Task: estimate the r2SCAN result for ordered Sn0.4Ge0.6Se [Immm].
Answer: volumetric mass density 5.833 g/cc, average nearest-neighbor distance 2.841 angstrom, a-axis length 4.074 angstrom, cell parameter along the b axis 5.794 angstrom, length of lattice vector c 20.51 angstrom and average nearest-neighbor distance at the 6-coordinate Se site 2.894 angstrom